Calculated properties

amorphous-phase InGaZnO₄, O atom (bonded to 1 In, 1 Ga and 1 Zn; 2.56 Å from the defect) at an O vacancy holding one H (charge -1; as H on metal; the missing O was bonded to 2 Ga and 1 Zn; nearest metals Ga at 1.4 Å, Zn at 1.9 Å, Ga at 2.3 Å, Ga at 3.0 Å and Zn at 3.4 Å)
functional: HSE06 on r2SCAN geometries
remark: such values missed their lab check; a learned potential made the glass; it may ionize in a larger cell; metals trap two of the electrons, and in HSE06 such forms are almost never as stable as charge +1
quadrupole coupling C_Q of ¹⁷O: 5.36 MHz